* an extra Zn atom in fluorosilicate glass (SiOF) with 7% F, charge +2, Fermi level at mid-gap, mean over cells' lowest sites: PBEsol on r2SCAN geometries (remark: not checked against measurements; the glass is a bond-switching model) heat of solution relative to bulk Zn 3.21 eV, solution energy (atomic Zn reference) 1.63 eV
* Ir(PH3)⁻ + CO channel of dissociative attachment to Ir(CO)(PH3) in the gas phase: B2GP-PLYP-D3(BJ)//ωB97X-D3(BJ) (remark: not checked against measurements; a ground state's spin is unsure) thermochemical threshold at 0 K 1.87 eV
* isolated neutral Be–K atom pair, μ < 0 if K is δ−, lowest-energy electronic solution found: scalar-relativistic r2SCAN dipole moment with the atoms 0.07 Å apart 2.16 D, dipole moment with the atoms 0.1 Å apart 2.12 D, dipole moment with the atoms 0.125 Å apart 2.10 D, dipole moment with the atoms 0.15 Å apart 2.03 D, dipole moment with the atoms 0.2 Å apart 1.84 D, dipole moment with the atoms 0.25 Å apart 1.66 D
* aluminium arsenide, Al-site Ru, 1E20 defects/cc, defect charge +1, free-carrier scattering off: r2SCAN + T-matrix and Boltzmann transport (remark: this method missed its lab check on dopants that give free carriers; the defect's scattering is probably a little low) average inverse phonon lifetime due to defects at 0.5 THz 0.018 ns⁻¹, average inverse phonon lifetime due to defects at 1 THz 0.30 ns⁻¹, average inverse phonon lifetime due to defects at 1.5 THz 2.1 ns⁻¹, average inverse phonon lifetime due to defects at 2 THz 15 ns⁻¹, average inverse phonon lifetime due to defects at 3 THz 45 ns⁻¹, average inverse phonon lifetime due to defects at 4 THz 41 ns⁻¹
* cubic cobalt monosilicide (P2_13, cubic), suspended (100)-oriented film, 1.1 nm in thickness,, 20-atomic-layer slab, both surfaces Co/Si-terminated and cut 0.87 Å above the next Co/Si layer, ordered O adlayer on the top surface at 5.2 atoms/nm²: r²SCAN (remark: magnetic here, unlike the bulk, perhaps spuriously) relaxed interlayer distance between layers 1 and 2 from the top 0.001 Å, relaxed interlayer distance between layers 2 and 3 from the top 0.389 Å, relaxed interlayer distance between layers 3 and 4 from the top 0.539 Å
* hexagonal lanthanum sesquioxide, complex formed by a La vacancy defect and La-site B, at the lowest point of the migration energy curve: PBEsol (remark: a rival form or path lies close; not checked against measurements) lowest principal value of the force dipole tensor at defect charge q = -3, Fermi level at the top of the valence band (positive when it dilates the crystal) 2.1 eV, second-largest principal value of the elastic dipole tensor Pij at q = -3 with the Fermi level at the valence band edge (positive sign for expansion) 9.2 eV, largest principal value of the elastic dipole tensor in charge state -3 with the Fermi level at the VBM (positive for lattice expansion) 14.4 eV
* amorphous InGaZnO4 of low density (5.53 g/cm³), O atom (bonded to 3 In and 1 Ga; to 4 In without the defect; 3.84 Å from the defect) at an O vacancy holding one H (charge -1; as H on metal; the missing O was bonded to 4 In; nearest metals In at 1.9 Å, In at 2.0 Å, In at 2.5 Å, In at 2.7 Å and Ga at 3.6 Å): r²SCAN (remark: such values missed their lab check; a learned potential made the glass; metals trap two of the electrons, and in HSE06 such forms are almost never as stable as charge +1; includes a lasting rearrangement of the glass) oxygen-17 quadrupolar coupling C_Q 2.20 MHz, asymmetry ηQ of the quadrupole coupling tensor 0.53
* monoclinic ZrO2 (P21/c), Al on Zr's site, charge 0, spin 1/2, about C1 symmetry, nucleus: Zr with 7 O at 2.03 to 2.34 Å, 2.34 Å from the atom with the most spin: PBEsol on HSE06 geometries (remark: a lower, rearranged state exists) ⁹¹Zr quadrupole coupling constant CQ -29.0 MHz, ∫(ρ↑ − ρ↓) dV over the atom's Voronoi cell -0.010 electrons
* one Ag atom on free-standing pristine monolayer MoS2 in the 1H phase, under 6% biaxial tension: HSE06+rVV10 on r2SCAN+rVV10 geometries (remark: not checked against measurements) out-of-plane migration barrier through the layer from the landing site 2.32 eV
* gas-phase ion-pair formation e⁻ + InH(OEt) → In(OEt)⁺ + H⁻ + e⁻: r2SCAN-D4//ωB97X-D3(BJ) (remark: not checked against measurements) thermochemical threshold at 0 K 8.48 eV
* gas-phase dissociative ionization e⁻ + Sc(vinyl)Cl2 → Sc(vinyl)Cl⁺ + Cl + 2 e⁻: ωB97M-V//ωB97X-D3(BJ) (remark: not checked against measurements) thermochemical threshold at 0 K 11.58 eV
* bare W(110), (cyclopentadienyl)tris(dimethylamido)hafnium adsorbed on a full inhibitor layer of methanethiol (bound by MeSH → CH3S* + ½ H2; 8.1 per nm²), less one molecule per cell,, 1.48 nm² cell: transition-state theory on r2SCAN+rVV10 (remark: not checked against measurements; the reference layer relaxed to a lower form; with estimated vibrations) log10[k_des,mol (s⁻¹)] at 150 °C 11.7
* amorphous In-Zn oxide (In:Zn = 1:1), Zn atom (bonded to 5 O; 2.77 Å from the defect) at an O vacancy (charge +2; the missing O was bonded to 3 In and 1 Zn; nearest metals Zn at 2.1 Å, In at 2.4 Å, In at 2.6 Å, In at 2.7 Å and Zn at 2.8 Å): r²SCAN (remark: such values missed their lab check; a learned potential made the glass) nuclear quadrupole coupling constant C_Q of ⁶⁷Zn -15.2 MHz, asymmetry ηQ of the quadrupole coupling tensor 0.70
* isolated neutral I–Hg atom pair, lowest state found, impact parameter b = 0, vs. Ecm: scalar-relativistic CCSD(T) (remark: not checked against measurements) r_min at 1000 eV 0.782 Å, r_min at 3000 eV 0.574 Å
* gas-phase ion-pair formation e⁻ + SiEt → Si⁻ + C2H5⁺ + e⁻: CCSD(T)//ωB97X-D3(BJ) (remark: not checked against measurements) thermochemical threshold at 0 K 9.46 eV
* bare CoSi2(111), ending in a Si-Co-Si trilayer, inhibitor layer of (dimethylamino)trimethylsilane (bound by SiMe3(NMe2) → SiC5H14N* + H*), 1.10 nm² cell, 0.9 molecules per nm²: r2SCAN+rVV10 average C-Si bond length to the surface 2.02 Å, mean Bader charge of the largest adsorbed fragment of a molecule -0.31 e, shift in the slab cell's dipole moment on inhibitor coverage, relative to the uninhibited surface (positive end towards vacuum counted as positive) 0.62 e Å
* hydroxyl-terminated α-Al2O3(0001) at a bridging OH coverage of 15.3 nm⁻², surface O atom (bonded to H and Al, and to W of the adsorbate; donating 2 H bonds to O; 0.3 Å above the adsorbate-free surface's top heavy atom) beside intact adsorbed WOF4, adsorption density 0.73 nm⁻²: HSE06 ΔSCF on r2SCAN+rVV10 geometries (remark: its lab check passed, but had no case like this) O 1s core ionization energy (relative to the vacuum level of the surface with no adsorbate, calibrated using one experimental peak) 536.04 eV, ΔEB(O 1s) relative to the substrate line 1.88 eV
* amorphous indium gallium zinc oxide with an atomic ratio of In:Ga:Zn = 1:4:1, O atom (bonded to 1 In, 1 Ga and 2 Zn; 3.82 Å from the defect) at an O vacancy holding one H (charge +1; as H on metal; the missing O was bonded to 3 Ga; nearest metals Ga at 1.8 Å, Ga at 2.3 Å, Ga at 2.8 Å, Ga at 3.0 Å and Ga at 3.1 Å): r²SCAN (remark: not checked against measurements; a learned potential made the glass; without the cell's charged background, about 0.2 eV higher per unit of positive charge; with the core hole its sign may differ) initial-state O 1s core-level binding energy shift relative to the O average in the defect-free film 0.67 eV, initial-state oxygen 1s core-electron binding energy minus that of the same atom without the defect 0.05 eV
* scandium substituting for aluminum at the 180-degree domain wall on (21-30) in wurtzite AlN, kinked IDB*, kink spacing 2½ cells, migrating by kink motion, charge state 0, one defect per 123 Å² of wall: HSE06 on r2SCAN+rVV10 geometries (remark: not checked against measurements) migration barrier for the domain-wall step through the defect, easier direction 1.271 eV, ΔE‡ of the domain-wall step through the defect, harder direction 1.280 eV, highest overall energy barrier for domain-wall motion past the defect in the easier direction 1.587 eV, ΔE_barrier for the DW to pass the defect, overall, harder direction 1.658 eV, barrier to domain-wall motion in the defect-free reference, same wall area 1.497 eV
* reaction Ta(N(CH3)2)2* → Ta(CH3NCH2)(N(CH3)2)* + H* on Si-terminated TaSi2(10-12): optB88-vdW//rev-vdW-DF2 (remark: the same calculation in rev-vdW-DF2 missed its lab check; the barrier may be too low, as DFT didn't follow the whole path) forward activation barrier from the adsorbed reactant 1.28 eV
* aqueous HF2⁻ etch step on SiN_x (cage cluster Si4(NH)6, Si-N bond broken at corner SiF-NH, other corners H-passivated), associative pathway, 3 additional explicit waters, etchant concentration 1 mol/L: r2SCAN-D4/SMD//B3LYP-D4 (remark: this method missed its lab check) Gibbs free energy of association of the separated reactants into the reactant complex at 25 °C 24.1 kJ mol⁻¹, Gibbs free energy of the first transition state (Si-F bond formation and H transfer) relative to the separated reactants at 25 °C 30.3 kJ mol⁻¹, free energy of intermediate 1 (adduct) at 25 °C with respect to the separated reactants -32.6 kJ mol⁻¹, ΔG(IM2) relative to isolated reactants (adduct, T = 25 °C) -36.0 kJ mol⁻¹, ΔG of TS2 vs. separated reactants (Si–N cleavage, 25 °C) -32.1 kJ mol⁻¹, ΔG of the product complex vs. separated reactants (25 °C) -113.3 kJ mol⁻¹
* gaseous SiFCl2I, name: dichlorofluoroiodosilane: ωB97M-V//ωB97X-D3(BJ) I 5p weight in the excess-electron MO of the relaxed anion 29 %, Si 3s weight in the excess-electron MO of the relaxed anion 29 %, Cl 3p weight in the excess-electron MO of the relaxed anion 18 %, Si 3p weight in the excess-electron MO of the relaxed anion 16 %, fraction of the relaxed anion's excess-electron orbital outside the occupied free-atom shells 5 %, r_rms (added-electron orbital, anion at its optimized geometry) 2.4 Å
* reaction Hf(OH)4(g) + e⁻ → Hf(OH)3⁺(g) + OH(g) + 2e⁻: ωB97M-V//ωB97X-D3(BJ) (remark: not checked against measurements) thermochemical threshold at 0 K 12.04 eV
* cubic elemental silicon (Fd-3m, cubic), tensile loading in the [100] direction, uniaxial stress state: HSE06 on r2SCAN geometries (remark: on a coarse k-mesh that may miss the band edges) band gap at the r2SCAN maximum stress 0.00 eV
* isolated neutral As–Pt atom pair, lowest electronic state found, unrestricted calculation: scalar-relativistic r2SCAN ⟨S²⟩ value at R = 0.35 Å 0.85, ⟨S²⟩ value at R = 0.4 Å 0.77, ⟨S²⟩ value at R = 0.45 Å 0.77, ⟨S²⟩ value at R = 0.5 Å 0.76, ⟨S²⟩ value at R = 0.6 Å 0.76, ⟨S²⟩ value at R = 0.7 Å 0.76
* gaseous SnFI, name: fluoroiodotin: binary-encounter-Bethe (BEB) theory on Hartree-Fock orbitals with an ωB97M-V threshold (remark: not checked against measurements) total electron ionization cross section at 70 eV 9.71 Å², total electron ionization cross section at 100 eV 9.07 Å², total electron ionization cross section at 200 eV 6.85 Å², total electron ionization cross section at 500 eV 3.91 Å², total electron ionization cross section at 1000 eV 2.34 Å²
* bare (0001) face of ruthenium, reaction Ta(NtBu)(NMe2)3 → C10H26N4Ta* + H* (by C-H scission; Ta(NtBu)(NMe2)3 = (tert-butylimido)tris(dimethylamido)tantalum), supercell area 1.01 nm², p_gas = 10 Pa: transition-state theory on rev-vdW-DF2//r2SCAN+rVV10 (remark: this method missed its lab check on sticking probabilities; crowded by its periodic images; with estimated vibrations) Arrhenius activation energy of the reaction from the adsorbed state at 250 °C 0.37 eV, log10 of the forward rate constant from the adsorbed state (s⁻¹) at 250 °C 9.1, log10(k_−1/s⁻¹) for the reverse step at 250 °C 2.7, log10 γ (γ = reaction probability per collision) at 250 °C 0.0
* Si(OSiH3)F2-OSiH3 + NH4⁺/F⁻ (aqueous Si–O cleavage, SiO2 cluster model), 3 more waters included explicitly, 1 mol dm⁻³ etchant with its components already associated, proceeds associatively: ωB97M-V/SMD//B3LYP-D4 (remark: this method missed its lab check) Gibbs free energy barrier at 25 °C (largest rise from the reactants or any preceding minimum) 51.1 kJ mol⁻¹, log10 of the pseudo-first-order Eyring rate constant per bond in s⁻¹ at 25 °C and 1 mol/L preassociated etchant 3.8
* 4H-carborundum, complex formed by H in an interstitial position and a Si vacancy defect, 4H polytype, charge -2, C1 but nearly Cs symmetry, local vibrational mode: the 2nd highest of 3, a bend or wag of H across its bond to C: RPBE at r2SCAN's lattice harm. freq. 1000 cm⁻¹
* clean Co(0001) compared with amorphous HfO2 with an OH density of 6.7 nm⁻², initial uptake of tetrakis(dimethylamido)hafnium after the inhibitor (dimethylamino)trimethylsilane (100 Pa; a layer with a one-molecule gap in each cell wherever it stays), precursor gas at 10 Pa: transition-state theory on r2SCAN+rVV10 (no better than guessing on published processes) (remark: this method missed its lab check on sticking probabilities; first steps on ideal surfaces, not a film's selectivity; one patch of a glass that a learned potential made; this approach missed its lab check on selectivity; uptake on Co(0001) may be too high; uptake on HfO2 is rough) lg of the substrate-to-substrate uptake rate ratio, Co(0001) divided by HfO2, T = 150 °C -1.0
* gas-phase dissociative electron attachment e⁻ + SnEt2Cl → SnEt2⁻ + Cl: PBE0-D3(BJ)//ωB97X-D3(BJ) (remark: not checked against measurements) thermochemical threshold at 0 K 2.30 eV
* capacitor stack at 0 V (film: wurtzite Ga0.67Sc0.33N (0001), both electrodes: N-terminated WN (0001)), t = 8 cation layers, ordered zigzag chains of minority cations, WN (NiAs type) strained to film, monodomain, abrupt interfaces: PBEsol with a finer k-mesh on r2SCAN+rVV10 geometries (remark: the same calculation in r2SCAN+rVV10 missed its lab check; an electrode reconstructed; includes any change in the interface's bonding) change in electron Schottky barrier height on polarization reversal (P away from minus toward the electrode) 0.45 eV